Computed values

Compound	Space group	Method	Modulus of rigidity (G) [GPa]	Young's modulus E [GPa]	Lateral contraction ratio ν	Mass density [g cm⁻³]	Bulk modulus under hydrostatic loading [GPa]	Universal elastic anisotropy (AU)
CaCuScSe₃	P2₁/m, #11	r²SCAN	28.5	73.4	0.29	4.83	56.9	1.4